When the band of the Si-O stretch of O bonded to Hf and Si (mixed with the Hf-O stretch of O bonded to Hf and Si; one mode per cell) at the reacting site before the step O-Hf(NEtMe)(OH)2* + H2O → O-Hf(OH)3* + HNEtMe (earlier: Hf(NEtMe)4 binds at O-H and loses NEtMe as HNEtMe, then H2O replaces the grafted group's NEtMe with OH, releasing HNEtMe (twice)) on α-cristobalite SiO2(101) with 4.9 single silanols per nm² (1.6 nm² cell) is calculated with r2SCAN+rVV10 (remark: not checked against measurements), the infrared intensity (per cell, field normal to the surface) is 320 km/mol.
When the band of the symmetric N-H stretch of NH2 bonded to Si (one mode per cell) at the reacting site after the step N-H* + HfCl4 → N-HfCl3* + HCl on (0001)-oriented β-Si$_3$N$_4$ with 6.0 NH$_2$ and 6.0 NH surface species per nm² (computational cell 1.5 nm² in area) is calculated with GGA-PBEsol (remark: not checked against measurements; the product may have lower forms), the infrared intensity (per cell, field normal to the surface) is 5.5 km/mol.
When the band of the O-H stretch of hydrogen-bonded OH bonded to Ga and In (one mode per cell) at the reacting site before the step O-GaMe2* + H2O → O-GaMe(OH)* + CH4 (earlier: GaMe3 binds at O-H and loses Me as CH4) on amorphous InGaZnO$_4$ surface with 6.9 OH groups per nm² (computational cell 1.2 nm² in area) is calculated with rev-vdW-DF2 (remark: not checked against measurements; one small patch, and a learned potential made the glass), the infrared intensity (per cell, field normal to the surface) is 4.2 km/mol.
We ran rev-vdW-DF2 on the band of the Si-O stretch of OH bonded to Si (mixed with the motion of the slab's own bonds; the lower in wavenumber of 2 such; 7 modes per cell) at the reacting site before the step O-H* + HfCl4 → O-HfCl3* + HCl on OH-modified Si(111) with one Si–OH bond at every surface Si atom (computational cell 1.2 nm² in area) (remark: not checked against measurements; an idealized termination) and found that its infrared intensity (per cell, field normal to the surface) is 0.4 km/mol.